At the r2SCAN+rVV10 shifted to the HSE06 gap level, monoclinic C28H24N2O2S in #5 shows an index of refraction at 589 nm for light polarized 50° from the c-axis of 1.80, a n (E ∥ b, λ = 589 nm) of 1.82 and a refractive index at 589 nm in a direction 17° from the a axis of 1.88.
At the r2SCAN+rVV10 shifted to the HSE06 gap level, monoclinic RbCoNpS3 in #11 shows an index of refraction at 589 nm for light polarized 35° from the c-axis of 2.41, a refractive index at 589 nm in a direction 29° from the a axis of 2.32 and a refractive index n at 28° from [010] (λ = 589 nm) of 2.44.
According to r2SCAN shifted to the HSE06 gap, monoclinic K2Li2CdF6 in #12 has a n (E ∥ b, λ = 589 nm) of 1.40, a refractive index at 589 nm in a direction 6° from the a axis of 1.41 and a n(589 nm) nearly ⊥ ab of 1.42.
At the r2SCAN+U+rVV10 shifted to the HSE06 gap level, monoclinic Ni(NH3)2Br2 in #12 shows a refractive index at 589 nm in a direction 6° from the a axis of 1.76, a n (E ∥ b, λ = 589 nm) of 1.87 and a n(589 nm) nearly ⊥ ab of 1.90.
According to r2SCAN shifted to the HSE06 gap, triclinic Y4Se7S in #1 has a refractive index n at 11° from [010] (λ = 589 nm) of 4.35, an index of refraction at 589 nm for light polarized 3° from the c-axis of 3.13 and a refractive index at 589 nm in a direction 11° from the a axis of 4.53.
At the r2SCAN shifted to the HSE06 gap level, Rb4Mg2PbSn in Amm2 shows a refractive index n_a at 589 nm of 3.64, a n (E ∥ b, λ = 589 nm) of 1.89 and an index of refraction along c at a wavelength of 589 nm of 3.22.
According to r2SCAN shifted to the HSE06 gap, monoclinic Ag2WTe4O12 in #15 has a n (E ∥ b, λ = 589 nm) of 2.19, a refractive index at 589 nm in a direction 10° from the a axis of 2.25 and an index of refraction at 589 nm for light polarized 25° from the c-axis of 2.29.
According to r2SCAN+rVV10 shifted to the HSE06 gap, orthorhombic C2H2AgN7O4 in #19 has a refractive index n_a at 589 nm of 1.89, a n (E ∥ b, λ = 589 nm) of 2.06 and an index of refraction along c at a wavelength of 589 nm of 1.78.